Calculated properties

According to PW91, Ni2Pd (C2/c) (-1.6% equibiaxial strain in (010)) has a density of states within about 0.2 eV of the Fermi level of 1.592 states/eV per atom, a spin polarisation near the Fermi level of -77.82 % and a largest spin moment on one atom of 0.696 μB. According to GFN1-xTB (tight binding), CSi7 (R3) has a density of states within about 0.2 eV of the Fermi level of 0.140 states/eV per atom. At the GGA-PBE level, AgCoSi2 (Pmn2_1) (with the lattice vectors of CoAgGe2) shows a density of states within about 0.2 eV of the Fermi level of 0.422 states/eV per atom. According to revPBE, a two-dimensional crystal of WTaTe4 (in-plane strain: +2%, biaxial) has a density of states within about 0.2 eV of the Fermi level of 0.623 states/eV per atom. At the r²SCAN level, WTiO4 (Cmmm) shows a density of states within about 0.2 eV of the Fermi level of 0.617 states/eV per atom. According to GGA-PBEsol, CuZn (Pm-3m) (on the lattice of AuZn) has a density of states within about 0.2 eV of the Fermi level of 0.280 states/eV per atom and a mean Fermi velocity of 13.10 10⁵ m/s. At the r²SCAN level, SrTi2HfO6 (R32) (at 3 GPa) shows a density of states within about 0.2 eV of the Fermi level of 0.298 states/eV per atom, a spin polarisation near the Fermi level of 79.60 % and a largest spin moment on one atom of 0.569 μB. According to GGA-PBE, Pt2Ge (P63/mmc) (on the lattice of Co2Ge) has a density of states within about 0.2 eV of the Fermi level of 0.416 states/eV per atom. According to LDA+SOC, GaBNAs (P3m1) (at 0.5 GPa) has a density of states within about 0.2 eV of the Fermi level of 0.212 states/eV per atom. According to PBE+D3(BJ), Ga2NP (P-6m2) has a density of states within about 0.2 eV of the Fermi level of 0.055 states/eV per atom. At the GGA-PBE level, body-centered cubic Rb shows a density of states within about 0.2 eV of the Fermi level of 0.903 states/eV per atom, a mean Fermi velocity of 7.339 10⁵ m/s, a Drude plasma energy (mean over directions) of 3.739 eV and a resistivity times mean free path, ρλ (mean over directions) of 25.67 10⁻¹⁶ Ω m². Experimentally, Rb (Im-3m) has a plasma energy of 3.65 eV (from optical plasma edge, core polarisation neglected). At the GGA-PBEsol level, Mn2PI (R-3m) (remark: not the ground state) shows a density of states within about 0.2 eV of the Fermi level of 0.690 states/eV per atom, a mean Fermi velocity of 2.507 10⁵ m/s, a spin polarisation near the Fermi level of -28.52 % and a largest spin moment on one atom of 2.478 μB.